DFT results

## Ba8In3Ga2 (Cmmm)
r²SCAN results
mean Bader charge (Ba): 1.04 e
mean Bader charge (In): -1.48 e
mean Bader charge (Ga): -1.95 e

## LaSc2MgAu4 (R-3m)
r²SCAN results
colour CIELAB (L*): 80
colour CIELAB (a*): 5
colour CIELAB (b*): 11
colour CIELAB (C*): 12

## rhombohedral Y4Se3 (R-3m)
r2SCAN+rVV10 results
states at the Fermi level per eV per atom of its element (Y 4d): 0.61
states at the Fermi level per eV per atom of its element (Se 4p): 0.063

## orthorhombic NiSi (Pmmn)
r²SCAN results
field gradient Vzz (Ni): -1.01 ×10²¹ V/m²
field gradient's asymmetry (Ni): 0.48
quadrupole coupling size (Ni): 3.94 MHz
highest NQR line (Ni): 2.04 MHz
field gradient Vzz (Si): -3.32 ×10²¹ V/m²
field gradient's asymmetry (Si): 0.63

## LaAlF6 (Fm-3m)
r²SCAN results
mean Bader basin volume (La): 19.7 Å³
mean Bader basin volume (Al): 3.0 Å³
mean Bader basin volume (F): 16.7 Å³

## tetragonal LaAg2Al2 (P4/nmm)
r²SCAN results
permittivity at 633 nm (ε1): -2.6
permittivity at 633 nm (ε2): 15

## monoclinic Sr2AgZn3 (Cm)
r²SCAN results
elastic constant (C11): 62.8 GPa
elastic constant (C12): 32.1 GPa
elastic constant (C13): 23.8 GPa
elastic constant (C22): 77.0 GPa
elastic constant (C23): 30.9 GPa
elastic constant (C33): 61.5 GPa

## orthorhombic ordered Sr0.5Ca0.5Zn (Pmc21)
r²SCAN results
energy of formation: -0.22 eV/atom